First-principles data

Formula	Symmetry	Case	Theory	E_ZPL (hole capture, initial charge -2) [eV]	Franck–Condon relaxation energy on hole trapping by the -2 charge state [eV]	Mean phonon energy ħω for hole capture at q = -2 [meV]	Classical NMP hole-capture barrier (initial charge state -2) [eV]	FWHM at 300 K of the luminescence from hole capture by a centre of charge -2 [eV]
Si2CN4	Aea2	palladium dopant on a silicon site	r2SCAN with HSE06 band edges	3.27	0.62	93	2.80	0.58